First-principles data

compound  space group  method  cohesive energy per volume by diffusion Monte Carlo [eV/Å³]
MgB2O4  #60  derived from r2SCAN and from diffusion Monte Carlo on cohesion (with LDA's fixed nodes)  0.648